{"compound": "Ta₂WVTe₈", "space_group": "P3m1, #156", "system": "(0001) biaxial strain, ε = -1.6%", "method": "PBEsol+DMFT", "largest paramagnetic-state d-shell local moment at long times [μB]": 0.804, "largest instantaneous d-shell magnetic moment [μB]": 2.021, "quasiparticle mass renormalization": 1.319}